DFT results

[HSE06] TaIr2Ni (P4/mmm): theoretical band gap E_g = 0.0 eV
[HSE06] Hf2VPt (Fm-3m): theoretical band gap E_g = 0.0 eV
[AM05] LiLa2FeO6 (R-3) (remark: not the ground state): theoretical band gap E_g = 0.6 eV
[PBEsol+SOC] WTiSi3C5 (P3m1), -2.4% [11-20] uniaxial strain: theoretical band gap E_g = 0.0 eV
[HSE06] Nb6Cu3Ag (Amm2), -0.75% equibiaxial strain in (010): theoretical band gap E_g = 0.0 eV
[PBEsol] RhNi2AgAl4 (P4/mmm): theoretical band gap E_g = 0.0 eV
[M08-SO] YSF (Pnma), -3% equibiaxial strain in (001): theoretical band gap E_g = 6.2 eV
[HSE06] Ca2Co4B4ON (Cmmm): theoretical band gap E_g = 0.0 eV
[r2SCANh+SOC] GaAlSe3 (Cc): theoretical band gap E_g = 2.4 eV
[r2SCAN+D3(BJ)] Zr2SSe3 (Pm): theoretical band gap E_g = 0.7 eV
[MS0] WVCSi (Pmm2): theoretical band gap E_g = 0.0 eV
[WC] rock salt TiN (Fm-3m), -2.4% equibiaxial strain in (111): theoretical band gap E_g = 0.0 eV; vs experimental value: unstrained TiN (rock-salt (B1), Fm-3m): band gap = 0 eV (a metal, no gap)
[HSE06] Li3Ti3Ir3SnSi2 (Imm2): theoretical band gap E_g = 1.8 eV
[MN12-SX] Ga4As2BiP (I-4): theoretical band gap E_g = 0.6 eV
[HISS+SOC] Rh2CdHg3 (Cmmm), +3% strain along [010], no Poisson relaxation: theoretical band gap E_g = 0.0 eV
[evGW0@r2SCAN] TeS2 (C2): theoretical band gap E_g = 2.3 eV
[HSE06] BaPtCuGe2 (I-4m2): theoretical band gap E_g = 0.0 eV
[r2SCANh+SOC] LaTaO4 (I4_1/a), +3.6% equibiaxial strain in (001): theoretical band gap E_g = 6.0 eV
[r2SCAN-L] VNb3C2N2 (P4/mmm): theoretical band gap E_g = 0.0 eV
[PBEsol] ZrCoNiGa (Imm2): theoretical band gap E_g = 0.0 eV
[LDA] GaAl2As3 (I-4m2), biaxially strained by +2.4% in the (110) plane, cell otherwise fixed: theoretical band gap E_g = 0.9 eV
[PBEsol+D3] HgSiF6 (R-3): theoretical band gap E_g = 3.2 eV
[MN15] Rb2Mg2AsBi (P4mm): theoretical band gap E_g = 1.9 eV
[HSE06] CaY2P (R-3m): theoretical band gap E_g = 0.0 eV